DFT results

Sr3Cu2Al9 intermetallic (Immm) was studied in r2SCAN, where its lightness in the CIE L*a*b* color space equals 81, its CIELAB red-green coordinate a* equals 1, its yellowness (b*) equals 0.00 and its CIELAB chroma equals 1.
Cr2As (P-62m) was studied in r2SCAN, where its lightness in the CIE L*a*b* color space equals 72, its CIELAB red-green coordinate a* equals -1, its yellowness (b*) equals 1 and its CIELAB chroma equals 1.
La2Ir3GaAl4 intermetallic (P-4m2) was studied in r2SCAN, where its lightness in the CIE L*a*b* color space equals 77, its CIELAB red-green coordinate a* equals 3, its yellowness (b*) equals -4 and its CIELAB chroma equals 5.
LaRhSn (P-62m) was studied in r2SCAN, where its lightness in the CIE L*a*b* color space equals 77, its CIELAB red-green coordinate a* equals -1, its yellowness (b*) equals 3 and its CIELAB chroma equals 3.
TiPt14Cu (P4/mmm) was studied in r2SCAN, where its lightness in the CIE L*a*b* color space equals 89, its CIELAB red-green coordinate a* equals 0.00, its yellowness (b*) equals 3 and its CIELAB chroma equals 3.
Within r2SCAN, BaPd3O4 (Pm-3n) is found to have a lightness in the CIE L*a*b* color space of 65, a CIELAB red-green coordinate a* of -1, a yellowness (b*) of -4 and a CIELAB chroma of 4.
Within r2SCAN, scandium hafnium nickel silicide (ScHfNiSi2) (C2/m) is found to have a lightness in the CIE L*a*b* color space of 75, a CIELAB red-green coordinate a* of -1, a yellowness (b*) of 6 and a CIELAB chroma of 6.
Sc6Pd5Al intermetallic (Cmmm) was studied in r2SCAN, where its lightness in the CIE L*a*b* color space equals 70, its CIELAB red-green coordinate a* equals 5, its yellowness (b*) equals 14 and its CIELAB chroma equals 15.
barium tantalum arsenide (Ba2TaAs3) (Cmcm) was studied in r²SCAN+rVV10, where its lightness in the CIE L*a*b* color space equals 66, its CIELAB red-green coordinate a* equals 2, its yellowness (b*) equals -2 and its CIELAB chroma equals 3.
Within r2SCAN, Ca2IrCu3 intermetallic (R-3m) is found to have a lightness in the CIE L*a*b* color space of 83, a CIELAB red-green coordinate a* of -1, a yellowness (b*) of 2 and a CIELAB chroma of 3.
Within r²SCAN+rVV10, LaSbSe (Imm2) is found to have a lightness in the CIE L*a*b* color space of 63, a CIELAB red-green coordinate a* of -2, a yellowness (b*) of 2 and a CIELAB chroma of 3.
Within r2SCAN, ScB2C (Pbam) is found to have a lightness in the CIE L*a*b* color space of 66, a CIELAB red-green coordinate a* of 2, a yellowness (b*) of 7 and a CIELAB chroma of 7.